Formula	Space group	Case	Method	Remark	Result
BiMg2Na3O6	C2/m	-	DD-r2SCANH	doubtful	computed largest Eg near the Fermi energy 4.970 eV
KTlSe3	Cmc21	(110) surface, 6.0 Å film	HISS+SOC	-	computed E_gap 2.6 eV
GaNi2La	R-3m	(11-20) surface, 12.4 Å thick	MS-B86bl	doubtful: it includes the strain energy of another functional's geometry	E_surf 1.3 J/m²
AgHg2GaSe4	I-42m	Tl substituting for Hg, 1 in 8	DFT-LDA	doubtful: it includes the strain energy of another functional's geometry	substitutional energy 0.3 eV
GaCl	C2/m	free-standing 2D crystal, 1L	rVV10	-	computed E_gap 0.4 eV
PtNi3Ge2	P4mm	-	HSE06 hybrid DFT	-	enthalpy of formation -0.4 eV/atom
ScSbS3	P21/m	-	r2SCAN+D3(BJ)	-	bulk modulus B0 37 GPa
pyrite PtN2	-	Rh_Pt center, sublattice concentration 1/16	r2SCAN+rVV10	doubtful	substitutional energy -0.1 eV
PtRhFeMg	F-43m	(1 1 0) surface, 6.4 Å thick	r2SCAN meta-GGA	-	magnetization M 1.1 μB/atom
V2U	Fd-3m	-	TPSS	doubtful: the average over energy may be far from the value at the Fermi level itself, and can even change the other way	density of states N(E) averaged over approximately EF ± 0.4 eV 1.762 states/eV per atom
Hf3Si2	P4/mbm	Lu_Hf center (4-fold site), sublattice concentration 1/24	DFT (PBEsol)	-	substitutional energy 0.6 eV
Mo3Ta2	P4/mmm	(1 1 0) surface, 9.0 Å thick	PET-OMAD-S (machine-learned potential)	-	E_surf 2.9 J/m²
CsRbAuP	Ama2	neutral He interstitial, 32-atom cell	r2SCAN0	-	computed largest Eg near the Fermi energy 2.426 eV; computed HOMO-LUMO energy gap ΔEHL 2.426 eV
Mo2W2Ta	R-3m	(0001) surface, 4.6 Å thick	HSE06 hybrid DFT	-	computed E_gap 0.0 eV
Mn2MgP2O8F2	P1	V_F⁰ center (next to 2 Mn), periodic cell with 30 atoms	DFT (PBEsol)	doubtful: the cell isn't fully relaxed	cell spin magnetic moment 17 Bohr magnetons; largest atomic spin magnetic moment 3.942 Bohr magnetons
BiAgSTe	P4/nmm	(1 0 0) surface, 4.7 Å thick	r2SCAN+SOC	-	electron affinity 4.7 eV
Mn2SiGe3	Amm2	-	HSE12s	not the ground state; doubtful: it includes the strain energy of another functional's geometry	formation energy referenced to the I4/mmm phases of MnSi2 and MnGe2 53.99 meV/atom
AuIr5	P2/m	-	DFT (PBEsol)	-	density of states N(E) averaged over approximately EF ± 0.4 eV 1.208 states/eV per atom
FeHf6Te2	P31m	-	DFT-LDA	-	density of states N(E) averaged over approximately EF ± 0.4 eV 0.726 states/eV per atom
Ga5BN6	P-62m	-	HSE06 hybrid DFT	doubtful: it includes the strain energy of another functional's geometry	formation energy referenced to the P-6m2 phases of BN and GaN 127.0 meV/atom
MgCa4Se5	R-3m	V_Ca⁰ center (site 1 of 2), 30-atom cell, chemical potentials of the pure elements	r2SCAN+D3(BJ)	-	defect formation enthalpy ΔHf 7.5 eV
AlGa4Ni5	P4/mmm	(1 1 0) surface, 6.1 Å thick	DFT-LDA	doubtful: it includes the strain energy of another functional's geometry	E_surf 1.6 J/m²
zinc blende CdS	F-43m	Zr_Cd center, sublattice concentration 1/16	r2SCAN meta-GGA	doubtful: the moment doesn't fit the electron count, so bands are partly filled on this k-mesh	cell spin magnetic moment 1.356 Bohr magnetons; largest atomic spin magnetic moment 0.728 Bohr magnetons
Bi4Pt2Rb3Cs	Amm2	-	PET-OMat-S (machine-learned potential)	-	enthalpy of formation -0.3 eV/atom